Calculated properties

SnSe₃ (P2₁/m) by optB86b-vdW => formation energy from the elements -0.17 eV per atom
AgCd2AlS4 (Pmn21) by r2SCAN+rVV10 => computed band gap E_g 1.97 eV